Calculated properties

Within harmonic transition-state theory on r2SCAN+rVV10//rev-vdW-DF2, the reaction Ir(C2H4)2(Cp)* → Ir(cyclo[CCHCHCHCH])(C2H4)2* + H* on Ir(100) (remark: the same calculation in rev-vdW-DF2 missed its lab check on barriers; an adsorbate's ring lies on the surface, and has nearly left its metal) is found to have a log10 of the backward rate constant in s⁻¹ (300 °C, per site at unit coverages) of -24.7. CH3CHCHNCH3(ads) → CH3CCHNCH3(ads) + H(ads) on Al/Cu-terminated θ-CuAl2(101) was studied in harmonic transition-state theory on optB88-vdW//rev-vdW-DF2 (remark: the same calculation in rev-vdW-DF2 missed its lab check on barriers; the surface itself rearranges), where its log10 of the backward rate constant in s⁻¹ (300 °C, per site at unit coverages) equals 6.0.